Simulation summary

- amorphous InGaZnO4 cooled from the melt at 270 K/ps, O atom (bonded to 2 In and 1 Ga; 3.96 Å from the defect) at interstitial H (charge -1; as H on metal; nearest metals In at 1.8 Å, Zn at 2.0 Å, Zn at 2.5 Å, Ga at 3.2 Å and Zn at 3.2 Å): HSE06 on r2SCAN geometries (remark: such values missed their lab check; a learned potential made the glass; usually not the lowest form at this charge; includes a lasting rearrangement of the glass) ¹⁷O QCC (C_Q) 5.82 MHz